Formula  Symmetry  Functional  E_form [eV/atom]
Sc9Pt4Ge  P63/mmc  r²SCAN  -0.93
CsInSnTe4  I-4  r2SCAN+rVV10  -0.58